Calculations on Fe2CoNi (P4/mmm) (-2% biaxial strain in the (001) plane) with PET-OMat-S (machine-learned potential) yield a total energy per atom referenced to zero strain of 4.580 meV/atom and an average in-plane normal stress (+ tensile, − compressive) of -2.652 GPa.
With PET-OMAD-S+D3(BJ) (machine-learned potential), we obtain for a freestanding sheet of ScSb3Se2Te4 (+1.2% in-plane uniaxial strain perpendicular to the shortest lattice vector) a total energy per atom referenced to zero strain of 0.608 meV/atom and a uniaxial stress (tension positive) of 0.567 N/m.
With PET-MAD-S 1.6 (machine-learned potential), we obtain for Zn2CdTe3 (P3m1, trigonal) (uniaxial [1-100] strain of +2%) a total energy per atom referenced to zero strain of 2.079 meV/atom and a uniaxial stress σ (positive in tension) of 1.057 GPa.
Calculations on gamma-TiAl (P4/mmm) (+1.2% biaxial strain in the (100) plane) with MEAM (force field) yield a total energy per atom referenced to zero strain of 3.563 meV/atom and an average in-plane normal stress (+ tensile, − compressive) of 2.869 GPa.
With PBE+D3(BJ), we obtain for ordered Si1.5Ge1.5N4 (R3, rhombohedral) (uniaxially strained by +4.5% along [0001], zero transverse strain) a total energy per atom referenced to zero strain of 27.29 meV/atom and a uniaxial stress σ (positive in tension) of 17.57 GPa.
Calculations on HfZrN2 (P-3m1) (+1.5% uniaxial strain along [11-20], other dimensions held) with MACE-MPA-0 (machine-learned potential) yield a total energy per atom referenced to zero strain of 3.764 meV/atom and a uniaxial stress σ (positive in tension) of 6.623 GPa.
With PBE+D3(BJ), we obtain for a freestanding sheet of gallium(II) sulfide (+1% in-plane uniaxial strain perpendicular to the shortest lattice vector) a total energy per atom referenced to zero strain of 0.592 meV/atom and a uniaxial stress (tension positive) of 0.809 N/m.
With PET-OMat-S+D3(BJ) (machine-learned potential), we obtain for Sn2SiGeO8 (Pmmm, orthorhombic) (+1% (001) biaxial strain) a total energy per atom referenced to zero strain of 3.691 meV/atom and an average in-plane normal stress (+ tensile, − compressive) of 5.425 GPa.
Calculations on GaVC2 (P3m1) (-2.25% uniaxial strain along [0001]) with MACE-MPA-0+D3(BJ) (machine-learned potential) yield a total energy per atom referenced to zero strain of 3.370 meV/atom and a uniaxial stress σ (positive in tension) of -4.062 GPa.
Calculations on ordered Si0.5Ge0.5 (Pm, monoclinic) (uniaxially strained by +1.6% along [010], zero transverse strain) with DFT (PBE) yield a total energy per atom referenced to zero strain of 2.531 meV/atom and a uniaxial stress σ (positive in tension) of 2.345 GPa.
Calculations on TiSiO4 (F-43m) (+1.5% biaxial strain in the (001) plane) with SevenNet-0+D3(BJ) (machine-learned potential) yield a total energy per atom referenced to zero strain of 2.297 meV/atom and an average in-plane normal stress (+ tensile, − compressive) of 1.184 GPa.
Calculations on a sheet of W2S3Se (+1% uniaxial strain along a shortest lattice vector) with GFN1-xTB (tight binding) yield a total energy per atom referenced to zero strain of 1.014 meV/atom and a uniaxial stress (tension positive) of 1.065 N/m.
Calculations on PtZrSe4 (P2/m, monoclinic) (under +3.38% shear between [001] and [010]) with PBE+D3(BJ) yield a total energy per atom referenced to zero strain of 2.242 meV/atom and a σ_shear of 0.969 GPa.
Calculations on ordered SnS1.5Se0.5 (P3m1, trigonal) ((0001) in-plane biaxial strain of +1%, no out-of-plane cell relaxation) with PET-MAD-S 1.6+D3(BJ) (machine-learned potential) yield a total energy per atom referenced to zero strain of 2.400 meV/atom and an average in-plane normal stress (+ tensile, − compressive) of 1.579 GPa.
Calculations on SnPbAg2Se4 (I-4, tetragonal) (under +2.25% shear between [110] and [001]) with PBE+D3(BJ) yield a total energy per atom referenced to zero strain of -1.751 meV/atom and a σ_shear of -0.367 GPa.
Calculations on WMo3Te8 (Imm2) (+1.2% uniaxial strain along [001]) with rev-vdW-DF2 yield a total energy per atom referenced to zero strain of 1.261 meV/atom and a uniaxial stress σ (positive in tension) of 1.386 GPa.
With PET-OMat-S (machine-learned potential), we obtain for Hf2TiC3 (P2/m) (-3.6% biaxial strain in the (001) plane) a total energy per atom referenced to zero strain of 50.82 meV/atom and an average in-plane normal stress (+ tensile, − compressive) of -20.59 GPa.
Calculations on LiLaV2O7 (I-4m2) (+1% uniaxial strain along [110]) with r2SCAN meta-GGA yield a total energy per atom referenced to zero strain of 0.931 meV/atom and a uniaxial stress σ (positive in tension) of 2.067 GPa.
Calculations on Ta6O (C2/m, monoclinic) (-2% (001) biaxial strain) with MACE-MPA-0 (machine-learned potential) yield a total energy per atom referenced to zero strain of 15.30 meV/atom and an average in-plane normal stress (+ tensile, − compressive) of -7.665 GPa.
With DFT (PBEsol), we obtain for ordered InP0.5As0.5 (P-4m2, tetragonal) (+1.5% (001) biaxial strain) a total energy per atom referenced to zero strain of 2.567 meV/atom and an average in-plane normal stress (+ tensile, − compressive) of 1.117 GPa.
Calculations on aluminum nitride (+3% (0001) biaxial strain) with r2SCAN+D4 yield a total energy per atom referenced to zero strain of 26.54 meV/atom and an average in-plane normal stress (+ tensile, − compressive) of 13.04 GPa.
With DFT-LDA, we obtain for alpha-cesium chloride (+1.5% (110) biaxial strain) a total energy per atom referenced to zero strain of 1.701 meV/atom and an average in-plane normal stress (+ tensile, − compressive) of 0.648 GPa.
With EAM (force field), we obtain for AgAuPt2 (C2/m, monoclinic) (under +3.38% shear between [100] and [010]) a total energy per atom referenced to zero strain of 1.963 meV/atom and a σ_shear of 1.189 GPa.
Calculations on Pb5S4Se (R-3m) (+1.6% uniaxial strain along [1-100]) with DFT (PBE) yield a total energy per atom referenced to zero strain of 1.294 meV/atom and a uniaxial stress σ (positive in tension) of 0.967 GPa.